DFT results

compound & system & functional & remark & result \\
\hline
B-substituted Si dangling-bond site (two Si and one O back-bonds) near the HfSiO$_4$/Si(001) interface & 0.7 Å into the Si from interface 1, the upper (001) face of Si against HfSiO4 & hybrid DFT (HSE06) & one site in one model; a metastable level; a nearby site is lower; a lower state of another sort isn't counted; includes a wider rearrangement of the stack; the carrier is trapped on other atoms nearby; this method missed its lab check & transition level above valence band of Si (+1/0) 0.64 eV \\
hydrogen–oxygen-vacancy complex in the vicinity of the Si(001)–Si$_4$O$_5$N$_2$ interface & 1.5 Å into the amorphous Si4O5N2 from interface 1 & HISS & one site in one model; one charge is only metastable; the passivant doesn't stay bonded at the defect; its rebonding leaves an atom further out short of a bond; the same calculation in HSE06 missed its lab check & transition level above valence band of Si (+1/0) 1.55 eV \\
O vacancy with added 2 H near the interface of SiO2 on Si(001) (model 2) & 1.4 Å into the amorphous SiO2 from interface 1 & TASK & one site in one model; one charge is only metastable; the passivant doesn't stay bonded at the defect; the same calculation in HSE06 missed its lab check & transition level above valence band of Si (+2/0) -1.94 eV; transition level above valence band of Si (+1/0) -4.03 eV \\
silicon monovacancy near the interface of Si$_3$N$_4$ with the (111) face of silicon & 0.7 Å into the Si from interface 1, at a site bonded to 1 N + 3 Si & DFT (r2SCAN) & one site in one model; a nearby site is lower; a lower state of another sort isn't counted; the defect moves or rebonds away from this site; includes a wider rearrangement of the stack; the same calculation in HSE06 missed its lab check & transition level above valence band of Si (+1/0) 0.09 eV \\
B occupying a lattice site of Si with additional H near the interface between a film of HfO$_2$ and its Si(001) substrate & 0.0 Å into the amorphous HfO2 from interface 1, the upper (001) face of Si against HfO2 & TASK & one site in one model; a metastable level in HSE06; the passivant doesn't stay bonded at the defect; the same calculation in HSE06 missed its lab check & transition level above valence band of Si (-1/-2) 0.08 eV \\
a Si dangling bond (backed by three Si) with N in place of the Si near the interface of Si2N2O on Si(001) & 1.0 Å into the Si from interface 2 & HISS & one site in one model; one charge is only metastable; the same calculation in HSE06 missed its lab check & transition level above valence band of Si (-1/-2) 1.93 eV \\
interstitial H near the interface of Hf$_{0.5}$Zr$_{0.5}$O$_2$/SiO$_2$ on Si(001) & 0.7 Å into the amorphous SiO2 from interface 1, the upper (001) face of Si against SiO2, bonded to 2 Si at charge +1, bonded to 1 Si at charge -1 & HISS & one site in one model; not converged with the cell's size; its depth differs with its charge; the same calculation in HSE06 missed its lab check & transition level above valence band of Si (+1/-1) 0.97 eV \\
silicon monovacancy near the interface of Al$_2$O$_3$ with the (001) face of silicon & 0.2 Å into the Si from interface 1, the upper (001) face of Si against Al2O3, at a site bonded to 2 O + 2 Si & HISS & one site in one model; one charge is only metastable; includes a wider rearrangement of the stack; the carrier is trapped on other atoms nearby; its rebonding leaves an atom further out short of a bond; the same calculation in HSE06 missed its lab check & transition level above valence band of Si (0/-2) 1.89 eV \\